r²SCAN predicts that the Ta_Cu + H_i defect complex in copper (Cu) in Fm-3m (supercell with 108 lattice sites) (remark: not checked against measurements; only an order of magnitude, with no vibrational entropy) has a log10 of the equilibrium pairing constant (the pairs' concentration over the product of the lone atoms', all per host atom, in dilute solution at 100 °C) of 2.0 and a log10 of the equilibrium pairing constant (the pairs' concentration over the product of the lone atoms', all per host atom, in dilute solution at 400 °C) of 1.8.

RPBE//rev-vdW-DF2 gives the surface reaction acac(ads) → CH3C(O)CHC(CH2)O(ads) + H(ads) on Rh(111) (acac: acetylacetonate) an activation barrier from the adsorbed reactant of 0.43 eV.

PBEsol + Boltzmann transport with a constant mean free path gives Pd2YGe in Pnma (structure relaxed with r2SCAN, axes chosen so that a > b > c) (remark: not checked against measurements) a transverse orbital magnetoresistance Δρ/ρ (averaged over three axes, with field times mean free path at 100 T nm) of 2.3 %, a transverse orbital magnetoresistance Δρ/ρ (averaged over three axes, with field times mean free path at 1000 T nm) of 65 %, a longitudinal orbital magnetoresistance Δρ/ρ (averaged over three axes, with field times mean free path at 100 T nm) of 0.91 % and a longitudinal orbital magnetoresistance Δρ/ρ (averaged over three axes, with field times mean free path at 1000 T nm) of 16 %.

ωB97M-V//ωB97X-D3(BJ) predicts that gaseous CoCp(NH3) (name: ammine(cyclopentadienyl)cobalt) (remark: not checked against measurements; a structure keeps a stray imaginary mode; the ion is at best metastable) has an anion vertical detachment energy (the anion is in loosely held pieces) of 1.03 eV.

RPBE//rev-vdW-DF2 gives MoF6 on Si-terminated h-MoSi2(10-11) (remark: the same calculation in rev-vdW-DF2 missed its lab check on binding energies; the surface itself rearranges) a harmonic free energy of adsorption at 10 Pa (200 °C) of 0.18 eV, a harmonic free energy of adsorption at 10 Pa (300 °C) of 0.41 eV and a harmonic free energy of adsorption at 10 Pa (400 °C) of 0.63 eV.

PBE0-D3(BJ)//ωB97X-D3(BJ) predicts that the gas-phase dissociative electron attachment e⁻ + CFCl → CF + Cl⁻ (remark: not checked against measurements) has a thermochemical threshold energy at 0 K of -0.06 eV.

r²SCAN gives a Ga atom (with a share of the trapped electrons; neighbours O at 1.86, 1.93 and 1.97 Å; nearest metal In at 2.76 Å; 3.13 Å from the defect) at interstitial H (charge -1; as a hydroxyl; nearest metals Zn at 2.5 Å, Ga at 2.8 Å, In at 2.8 Å, In at 3.0 Å and In at 3.0 Å) in amorphous indium gallium zinc oxide with an atomic ratio of In:Ga:Zn = 2:1:1 (remark: such values missed their lab check; a learned potential made the glass; it may ionize in a larger cell; metals trap two of the electrons, and in HSE06 such forms are almost never as stable as charge +1) a quadrupole coupling C_Q of ⁷¹Ga of -18.7 MHz and a field-gradient asymmetry η of 0.65.

DD-RSH-CAM predicts that Bi on W's site in 2H-WS2 in P63/mmc has a distance from the Bi atom to its nearest neighbour, S (charge 0) of 2.58 Å, a displacement of the Bi atom from the lattice site (charge 0) of 0.11 Å, a distance from the Bi atom to its nearest neighbour, S (charge -1) of 2.61 Å, a displacement of the Bi atom from the lattice site (charge -1) of 0.10 Å, a distance from the Bi atom to its nearest neighbour, S (charge -2) of 2.63 Å and a displacement of the Bi atom from the lattice site (charge -2) of 0.05 Å.